ωB97M-V/SMD//B3LYP-D4 run on H₂F₃⁻-mediated Si–N bond scission in the SiCN model cluster Si(CH₃)₂(NH₂)-NHSiH₃ in water, associative pathway, 3 additional explicit waters, etchant concentration 1 mol/L (remark: this method missed its lab check) finished: IM3 adduct electronic energy (vs. free reactants) = -118.8 kJ/mol, electronic energy ΔE of transition state 4 (Si–N bond rupture) referenced to the free reactants = -108.3 kJ/mol, electronic energy of the product complex relative to the isolated reactants = -145.1 kJ/mol
ωB97M-V/SMD//B3LYP-D4 run on Si–N bond scission by aqueous HF/H₃PO₄ in the SiN_x model cluster Si(NHSiH₃)(NH₂)₂-NH₂, associative mechanism, 3 additional explicit waters, preformed etchant complex at 1 mol/L (remark: this method missed its lab check) finished: IM3 adduct electronic energy (vs. free reactants) = -206.5 kJ/mol, electronic energy of the fourth transition state relative to the separated reactants (Si-O breaks and H transfer) = -120.4 kJ/mol, ΔE(INT4, adduct) vs. separated reactants = -179.0 kJ/mol, electronic energy of the fifth transition state (Si–N bond breaking) relative to the isolated reactants = -118.2 kJ/mol, electronic energy of the product complex relative to the isolated reactants = -220.2 kJ/mol